Simulation summary

Al3B5N8 in C2
functional: optB88-vdW
remark: doubtful
m_h* (harmonic average over directions): 1.426 m_0

HT-clinoenstatite MgO3Si, under biaxial strain of +0.5% in the (010) plane
functional: GGA-PBE
remark: doubtful
m_h* (harmonic average over directions): 2.829 m_0

O8Sr2TeW in I-4
functional: LAK
remark: doubtful
m_h* (harmonic average over directions): 3.570 m_0

Ga3O6Y in R3, under biaxial strain of -3% in the (0001) plane
functional: r2SCAN+D3(BJ)-ATM
remark: doubtful
m_h* (harmonic average over directions): 3.503 m_0

Hf3O10Sr4 in I4/mmm
functional: GGA-PBEsol
m_h* (harmonic average over directions): 1.374 m_0

CdSSeZn in P3m1, under biaxial strain of -0.75% in the (0001) plane
functional: r2SCAN meta-GGA
m_h* (harmonic average over directions): 0.394 m_0
E(ε) − E(0): 1.037 meV/atom
mean in-plane normal stress in the tension-positive convention: -0.814 GPa

Ge3HfO9Sn2 in P4mm, fixed Ge3HfTi2O9 cell
functional: GGA-PBE
m_h* (harmonic average over directions): 0.990 m_0

Cd2TiGeO6 in R3
functional: GGA-PBE
m_h* (harmonic average over directions): 1.280 m_0

CrMoO6 in Amm2
functional: GGA-PBEsol
m_h* (harmonic average over directions): 1.483 m_0

Hf3GeO8 in P-43m
functional: vdW-DF
remark: doubtful
m_h* (harmonic average over directions): 3.089 m_0

ordered MgS0.6Se0.4 in I-4m2
functional: GGA-PBEsol
remark: doubtful
m_h* (harmonic average over directions): 1.150 m_0

AsO5V in P-1, under biaxial strain of +1% in the (001) plane
functional: DFT-LDA
remark: doubtful
m_h* (harmonic average over directions): 6.121 m_0

GaInO3 in R3c, uniaxially strained by +4.5% along [0001]
functional: r2SCAN meta-GGA
remark: doubtful
m_h* (harmonic average over directions): 1.444 m_0

BiO7TaY2 in Imma
functional: BLYP
m_h* (harmonic average over directions): 2.547 m_0

AlIn5P6 in Cm, -3% axial strain along [001] at fixed cross-section
functional: PBE+D3
m_h* (harmonic average over directions): 0.195 m_0

BiBrTe in Pnma
functional: DFT-LDA
m_h* (harmonic average over directions): 1.798 m_0